Calculated properties

[r2SCAN+rVV10] amorphous SiO2 surface with 4.1 OH groups per nm², band of the antisymmetric C-H stretch of CH3 bonded to N (the highest in wavenumber of 3 such; one mode per cell) at the reacting site after the step O-H* + O-Hf(C5H5)(NMe2)2* → (O)2Hf(C5H5)(NMe2)* + HNMe2 (earlier: HfCp(NMe2)3 binds at O-H and loses NMe2 as HNMe2), 1.5 nm² cell (remark: not checked against measurements; one small patch, and a learned potential made the glass; the product may have lower forms): IR band intensity per simulation cell (electric field along the surface normal) = 0.3 km/mol
[B2GP-PLYP-D3(BJ)//ωB97X-D3(BJ)] gaseous BH2(NH2), name: aminoborane (remark: not checked against measurements): first adiabatic ionization energy = 10.43 eV
[PBE0-D3(BJ)] gas-phase reaction Al(tBu)3 → Al(tBu)2 + tBu: d_reactant(Al-C), leaving ligand = 2.003 Å, total Wiberg-Mayer bond index to the leaving ligand = 0.77, inverse compliance constant of the breaking bond = 188 N/m, total Bader charge of the departing ligand in the reactant complex = -0.75 e, electronic dissociation energy to unrelaxed fragments = 317 kJ/mol
[HSE06 (partly with r2SCAN force constants) + T-matrix and Boltzmann transport] monoclinic HfO2, Si substituting for Hf, charge -2, no free-carrier scattering, 1e20 defects/cm³ (remark: the same calculation in r2SCAN missed its lab check on dopants that give free carriers; the defect's scattering is probably a little low; the host's anharmonic force constants fit less well than usual): mode-averaged phonon-defect scattering rate at 1.5 THz with only the interatomic force constants (IFCs) perturbed = 5.7 ns⁻¹, mode-averaged phonon-defect scattering rate at 2 THz with only the interatomic force constants (IFCs) perturbed = 25 ns⁻¹, mode-averaged phonon-defect scattering rate at 3 THz with only the interatomic force constants (IFCs) perturbed = 88 ns⁻¹, mode-averaged phonon-defect scattering rate at 4 THz with only the interatomic force constants (IFCs) perturbed = 77 ns⁻¹, mode-averaged phonon-defect scattering rate at 6 THz with only the interatomic force constants (IFCs) perturbed = 80 ns⁻¹, mode-averaged phonon-defect scattering rate at 8 THz with only the interatomic force constants (IFCs) perturbed = 110 ns⁻¹
[rev-vdW-DF2//r2SCAN+rVV10] bare Cu(111), reaction HfCl4 → HfCl3* + Cl* at a full inhibitor layer of CF3COOH (bound by CF3COOH → C2O2F3* + ½ H2; 6.1 per nm²), 1.48 nm² cell (remark: not checked against measurements; the inhibitors move aside, over an unknown barrier): ΔE_rxn (separated reactants → adsorbed products) = 0.10 eV
[a collision-limit estimate on ωB97M-V//PBE0-D3(BJ)] gas-phase reaction Pd(PF3)3 → Pd(PF3)2 + PF3 (remark: not checked against measurements): log10 of an upper bound on the high-pressure rate constant in s⁻¹ at 200 °C = 7.5, log10 of an upper bound on the high-pressure rate constant in s⁻¹ at 300 °C = 9.3, log10 of an upper bound on the high-pressure rate constant in s⁻¹ at 400 °C = 10.6
[LAK on r2SCAN geometries] a-In–Ga–Zn–O with cation ratio In:Ga:Zn = 2:1:1, Zn atom (bonded to 5 O; 2.34 Å from the defect) at interstitial H (charge +1; as a hydroxyl; nearest metals Zn at 2.3 Å, Zn at 2.3 Å, In at 2.6 Å, Ga at 2.8 Å and In at 3.0 Å) (remark: such values missed their lab check; a learned potential made the glass): ⁶⁷Zn quadrupole coupling C_Q (eQV_zz/h) = 8.8 MHz
[r2SCAN+rVV10] NiCl2 surface with (10-14) orientation, reaction Ni(CF3COO)* + Cl* → Ni vacancy + NiCl(CF3COO)(g) at a top Ni atom (originally bonded to 5 Cl), 1.44 nm² cell (remark: not checked against measurements): energy required for desorption of the etch product = 3.42 eV
[LAK ΔSCF on r2SCAN geometries] amorphous InGaZnO4 with a low mass density of 5.53 g cm⁻³, In atom (neighbours O at 2.07, 2.14, 2.32 and 2.52 Å; H at 1.69 Å; nearest metal Zn at 3.17 Å; 1.69 Å from the defect) at an O vacancy holding two H (charge 0; as two H on metals; the missing O was bonded to 2 In and 2 Zn; nearest metals In at 2.0 Å, Zn at 2.2 Å, In at 2.3 Å, Zn at 2.5 Å and Zn at 3.5 Å) (remark: not checked against measurements; a learned potential made the glass): In 3d BE shift vs. mean In BE of the defect-free film = 0.02 eV
[HSE06 on r2SCAN+rVV10 geometries] substitutional N atom occupying the O site at the (011) wall between head-to-tail 90° domains in polar orthorhombic Hf0.5Zr0.5O2 (Pca21), a twin that exchanges b and c, by the operation (a,c,b), cations ordered in planes that alternate along a, charge -1, defect at (0.25, 0.75, 0.75) of the non-polar parent's cell, 3-fold O site, one defect per 75 Å² of wall, wall moving with oxygen staying in its cation tetrahedron (remark: not checked against measurements): ΔE‡ for motion of the undefected domain wall, same area of wall = 0.041 eV
[ωB97X-D3(BJ)] gaseous TiH4, name: titanium tetrahydride: Hirshfeld charge of the titanium atom = 0.56 e, Hirshfeld partial charge on each hydrogen atom = -0.14 e
[HSE06 (relaxed in HSE06)] interstitial H in amorphous In-Ga-Zn oxide (In:Ga:Zn = 1:3:6), 154-atom sample no. 5, Fermi level at the conduction band minimum, against ½H2 (remark: a learned potential made the glass; not checked against measurements): E_form (q = +1, most stable site) = -0.82 eV, minimum E_form over sites (q = -1, non-hydride structures omitted at q = -1) = 0.51 eV
[r2SCAN] a-In–Ga–Zn–O with cation ratio In:Ga:Zn = 2:1:3, In atom (bonded to 5 O; to 6 O without the defect; 2.59 Å from the defect) at an O vacancy holding one H (charge -1; as H on metal; the missing O was bonded to 2 In and 2 Zn; nearest metals Zn at 1.9 Å, In at 1.9 Å, Zn at 2.3 Å, In at 2.6 Å and Zn at 3.7 Å) (remark: not checked against measurements; a learned potential made the glass; it may ionize in a larger cell; metals trap two of the electrons, and in HSE06 such forms are almost never as stable as charge +1; without the cell's charged background, about 0.2 eV higher per unit of positive charge; with the core hole its sign may differ): initial-state indium 1s core-electron binding energy minus its mean value in the film without defects = -0.26 eV, ΔEB(In 1s, initial state) with respect to the same site in the defect-free cell = -0.33 eV
[transition-state theory on optB88-vdW//r2SCAN+rVV10] clean (110) facet of W, reaction Mo(MeCp)(CO)2(NO) → O* + C8H7MoNO2* (Mo(MeCp)(CO)2(NO) = dicarbonyl(methylcyclopentadienyl)(nitrosyl)molybdenum) at a full inhibitor layer of butanethiol (bound by BuSH → C4H9* + S* + ½ H2; 2.7 per nm²), less one molecule per cell,, 1.48 nm² cell, gas at 10 Pa (remark: not checked against measurements; an upper limit; with estimated vibrations): log10 γ (γ = reaction probability per collision) at 250 °C = 0.0
[rev-vdW-DF2] clean Si(111)-2×2 with adatoms, band of the rock of SiH2 bonded to C and Si (mixed with the motion of the slab's own bonds; one mode per cell) at the reacting site after the step SiH3CH3(g) → SiH2CH3* + H* (at an adatom and the nearest rest atom (bare Si and bare Si)), 1.5 nm² cell (remark: the product may have lower forms): harmonic normal-mode frequency = 429 cm-1
[ωB97M-V//ωB97X-D3(BJ)] gaseous GaCl3(PH3), name: trichloro(phosphine)gallium (remark: DFT may falsely share the charge between the ion's pieces): change in cation energy upon optimization from the neutral structure to loosely bound fragments = -1.14 eV
[RPBE] Ir/Ir(111), single adatom at a B-type step with alternating Ir and Al edge atoms (remark: the adatom is metastable, as it's lower once it enters or rearranges the surface; the added element's arrangement is assumed): energy at the lower step edge relative to the terrace = -0.933 eV
[r2SCAN + Boltzmann transport] Ti3B4 (Immm) (remark: this method missed its lab check): electron mean free path λ along a at 295 K, from the ρλ product and the phonon-limited resistivity = 10.4 nm, EMFP at 295 K, ∥ b (ρλ product / phonon-limited resistivity) = 11.7 nm, electron mean free path λ along c at 295 K, from the ρλ product and the phonon-limited resistivity = 11.4 nm, current-weighted average electronic mean free path in the a direction at 295 K = 11.9 nm, b-axis electron mean free path at 295 K (current-weighted average) = 12.8 nm, current-weighted electron mean free path along the c axis at 295 K = 12.2 nm
[r2SCAN+rVV10] clean (0001) facet of Ru, reaction HfCpCl3 → Hf(C5H5)Cl2* + Cl* (HfCpCl3 = trichloro(cyclopentadienyl)hafnium) at a full inhibitor layer of acetic acid (bound by AcOH → C2H3O2* + ½ H2; 7.6 per nm²), less one molecule per cell,, 1.57 nm² cell (remark: not checked against measurements; from a constrained structure, not a true saddle; the inhibitors move aside, over an unknown barrier): ETS relative to the separated reactants = 2.27 eV, barrier height measured from the adsorbed state = 2.71 eV, ETS(inhibited) − ETS(uninhibited), each at its best site = 5.15 eV
[LC-ωPBE-D3(BJ)/SMD//B3LYP-D4] the aqueous cleavage of the Si-N bond of Si(NH2)3-N(CH3)2 (a cluster model of SiCN) by water (helped by H3PO4), 3 further explicit waters, etchant at 1 mol/L, associative path (remark: this method missed its lab check): Gibbs free energy of the third intermediate (adduct) relative to the separated reactants at 25 °C = -110.9 kJ/mol, G_rel of the 4th TS (Si–O bond-breaking step, 25 °C, separated reactants as reference) = -51.5 kJ/mol, ΔG_IM4 relative to the sum of the isolated reactants (adduct, T = 25 °C) = -95.4 kJ/mol, free energy ΔG at 25 °C of transition state 5 (transfer of hydrogen) relative to the free reactants = -87.6 kJ/mol, Gibbs energy change from the separated reactants to the fifth intermediate (adduct) at 25 °C = -93.9 kJ/mol, TS6 Gibbs energy vs. free reactants (Si-N bond rupture, 25 °C) = -57.1 kJ/mol
[HSE06] InAs, Sr substituting for In: nearest-neighbour Sr–As distance, charge state 0 = 2.87 Å, displacement of Sr from the lattice site in charge state 0 = 0.97 Å, nearest-neighbour Sr–As distance, charge state -1 = 2.90 Å, displacement of Sr from the lattice site in charge state -1 = 0.93 Å
[RPBE] Ti vacancy on Al/Ti-terminated L10 TiAl(110), ideal cut (remark: the same calculation in r2SCAN missed its lab check on pure metals' adatoms; uses lower magnetic states in which it wasn't relaxed): activation energy for migration along [1-10] = 1.81 eV, activation energy for diffusion along [1-10] (formation + migration), stoichiometric crystal at 300 °C = 2.84 eV, Em⊥, migration barrier perpendicular to the [1-10] direction = 1.77 eV, diffusion activation energy Q = E_f + Em across [1-10], stoichiometric crystal at 300 °C = 2.80 eV
[ωB97M(2) with measured sublimation enthalpies and rev-vdW-DF2's formation energy of the solid] reaction Ti(CH3)2Cp2(g) + Si2Cl6(g) + 7 H2(g) → TiSi2(s) + 6 C2H4(g) + 6 HCl(g) (remark: the same calculation in ωB97M-V missed its lab check): enthalpy change of the reaction at 298 K = 5.25 eV
[r2SCAN + Boltzmann transport] MnP-type PdSi(010) surface with an annealed, randomly deposited O coverage of 8.0 nm⁻², mean of 2 samples, 137 Å² surface cell (remark: this method missed its lab check on pure metals): diffusivity of surface scattering, 1 - p (0 if perfectly specular) = 0.886, resistivity increase due to surface scattering times film thickness, per surface, for thick films, averaged over the direction of current flow = 20.37 μΩ cm nm, surface-scattering contribution to the resistivity–thickness product per surface, thick-film limit, current along [100] = 15.07 μΩ cm nm, surface-scattering contribution to the resistivity–thickness product per surface, thick-film limit, current along [001] = 25.68 μΩ cm nm